Simulation summary

Zn₂Li₂Rb₂Te₃S (C2, monoclinic) by HSE06 => V/N 28 Å^3/atom
Al₃Mn (P4₂/mnm, tetragonal) by PBEsol => elastic modulus C13 86.16 GPa, elastic modulus C33 134.1 GPa, elastic modulus C44 102.6 GPa, maximum site-projected spin moment 0.957 μB, Poisson's ratio (Voigt–Reuss–Hill average) 0.236, longitudinal wave velocity of the polycrystalline aggregate 7.575 km s⁻¹
Sn₄AuSb₃(110) surface (Pmn2₁, orthorhombic), 12.0 Å film by r2SCAN => E_surf 0.4 J/m^2
Pt2PdSi4 (R-3m), (11-20) surface, 9.6 Å film by r2SCAN => E_surf 1.3 J/m^2
RbCsTe₃(110) surface (Cmc2₁, orthorhombic), 20.5 Å film by HSE06 => theoretical minimum direct band gap 1.452 eV
NiRuY₂ (P4/mmm, tetragonal), hafnium on the yttrium site (Hf(Y)), 1 in 16 by PBEsol => substitution energy -0.5 eV
Y3Ir2NiAl3 (P-62m), (10-10) surface, 12.0 Å film by HSE06 => DOS within ~0.2 eV of E_F 0.621 states/eV per atom
NiPdTe(010) surface (Pnma, orthorhombic), 3.7 Å film by TM (remark: doubtful: it includes the strain energy of another functional's geometry) => E_surf 1.0 J/m^2